Computed values

[WC] PtCo3 in No. 221: volume = 12 Å³ per atom
[LDA] Zn2Sn in No. 225 (remark: without LO-TO splitting): highest zone-center phonon = 152 cm⁻¹
[PET-OMat-S+D3(BJ) (machine-learned potential)] Al3BN2P2 in No. 115: bulk modulus = 144 GPa
[PBEsol] Zr6Ga2P in No. 189: formation energy = -0.8 eV per atom
[PBEsol] Al2BP3 in I-4m2: electron effective mass = 0.33 electron masses
[PBEsol] Al7P4Sb3 in No. 146: elastic constant C33 = 135.5 GPa, elastic constant C44 = 33.10 GPa, Poisson's ratio (Hill average) = 0.274, Vickers hardness (empirical estimate) = 5.625 GPa, longitudinal speed of sound in a polycrystal = 5.949 km/s, transverse speed of sound in a polycrystal = 3.317 km/s
[r²SCAN] Ca2Co4B4ON in Cmmm, -1.2% uniaxial strain along [100]: volume = 10 Å³ per atom
[PET-OMat-S (machine-learned potential)] Ca4SbAs in P4/mmm: formation energy = -0.8 eV per atom